Compound & Symmetry & System & Functional & Result \\
\hline
In$_2$Ni$_3$ & P$\bar{3}$m1, #164 & - & DFT (LDA) & formation energy 0.0 eV atom⁻¹ \\
IrBaF$_6$ & R$\bar{3}$m, #166 & uniaxial strain ∥ [11$\bar{2}$0]: +3% & r²SCAN-L & electronic density of states near the Fermi level (within about 0.2 eV) 0.741 states/eV per atom; near-E$_F$ spin polarization -99.19 %; maximum local spin moment 0.675 Bohr magnetons \\